1. CsBaSb (P4/nmm): r²SCAN density 4.07 g/cm³, energy above competing phases 35 meV/atom, cohesive energy 2.73 eV/atom
2. Ca2BiMnTe4(100) surface (Imma): r²SCAN surface energy 0.42 J/m2
3. Hg2WO4(111) surface (C2/c): r²SCAN surface energy 0.42 J/m2
4. Nb5TcNi2B6 (Amm2), element: Tc: a learned potential, harmonic, on a structure that the potential relaxed and DFT didn't lowest optical phonon at Γ (negative if imaginary) by a learned potential 134 cm⁻¹, highest phonon at Γ without the LO shift by a learned potential 669 cm⁻¹, lowest phonon among the waves that double the cell (negative if imaginary) by a learned potential 72 cm⁻¹, most imaginary phonon (negative, or 0 if there is none) by a learned potential 0 cm⁻¹, top of the phonon spectrum by a learned potential 673 cm⁻¹, mean phonon frequency by a learned potential 360 cm⁻¹
5. CaTa2Si4O14 (Pc): a learned potential, harmonic, on a structure that the potential relaxed and DFT didn't lowest optical phonon at Γ (negative if imaginary) by a learned potential 58 cm⁻¹, highest phonon at Γ without the LO shift by a learned potential 1225 cm⁻¹, lowest phonon among the waves that double the cell (negative if imaginary) by a learned potential -3 cm⁻¹, top of the phonon spectrum by a learned potential 1290 cm⁻¹
6. LiInSb4 (F222): HSE06 calculated least direct gap 1.33 eV
7. PaMn2 (Fd-3m): r²SCAN largest atomic moment 2.75 μB, magnetisation 0.96 T, size of the spin polarisation at Fermi level 41 %
8. Li2FeRhO4 (Imma), gap: HSE06, wavelength: 193, thickness: 500: r2SCAN+U with independent particles and HSE06's gap, at long wavelengths long-wave refractive index by independent particles 2.28, long-wave birefringence by independent particles 0.056
9. Ca2Zr7O16 (P-1): r²SCAN density 5.18 g/cm³, energy above competing phases 63 meV/atom, cohesive energy 7.20 eV/atom
10. MnFe2O5 (Cmcm): r2SCAN+U calculated band gap 1.56 eV
11. SnS (P213): r2SCAN+rVV10 density 4.81 g/cm³, energy above competing phases 45 meV/atom, cohesive energy 3.75 eV/atom; vs experiment: SnS (Pnma): cohesive energy 682 kJ/mol, or 3.53 eV per atom (heats of formation); SnS (orthorhombic, Pnma): density 5.22 g/cm³ (298 K)
12. Hf2Zr2Os2PdPtSb4(110) surface (C2): r²SCAN (remark: may be polar) surface energy 1.77 J/m2
13. Ag2NbSbO6 (R-3): r2SCAN with the gap of HSE06, with independent particles film's extinction coefficient k at 193 nm 1.22, film's refractive index n at 193 nm 2.48
14. Zn2SiSe4 (I-4): Meep, on r2SCAN+rVV10 with the gap of HSE06 efficiency of a flat lens's zone at 532 nm 72 %
15. Mg2TiB6 (P6/mmm): r²SCAN formation energy -0.47 eV/atom
16. Sc4TiO8 (Amm2): r²SCAN formation energy -3.73 eV/atom